[r2SCAN] Sr2AgGeSi2 [Fmmm]: formation energy = -0.55 eV/atom
[r2SCAN] tetragonal Ta2RuPtSn2 [I-42d]: formation energy = -0.47 eV/atom
[r2SCAN] hexagonal La2NiSi3 [P6/mmm]: formation energy = -0.88 eV/atom
[r2SCAN] tetragonal BaMg2RhGa [P4/mmm]: formation energy = -0.44 eV/atom
[r²SCAN+rVV10] monoclinic K3AuI [P2_1/m]: formation energy = -0.73 eV/atom
[r2SCAN] tetragonal KPu2F6 [I4/mmm]: formation energy = -3.77 eV/atom
[r2SCAN] trigonal K3NaPu2O9 [P-3m1]: formation energy = -2.30 eV/atom
[r²SCAN+U] rhombohedral RbBe2PuCl8 [R-3]: formation energy = -2.00 eV/atom
[r²SCAN+rVV10] AuCl2 [P-1]: formation energy = -0.42 eV/atom
[r²SCAN+rVV10] monoclinic Ba5SnTe6 [C2/m]: formation energy = -1.77 eV/atom
[r2SCAN] monoclinic Li2YBiS4 [P2/m]: formation energy = -1.48 eV/atom
[r2SCAN] tetragonal Ti2TaAuC [P4/mmm]: formation energy = -0.56 eV/atom
[r2SCAN] rhombohedral Cs3K3HgF8 [R-3m]: formation energy = -2.64 eV/atom
[r2SCAN] tetragonal Y5AgGa2 [I4/mcm]: formation energy = -0.47 eV/atom
[r2SCAN] tetragonal NbRu2Pt [P4/mmm]: formation energy = -0.44 eV/atom
[r²SCAN+rVV10] Ba6Si2I3Cl [C2/m]: formation energy = -1.40 eV/atom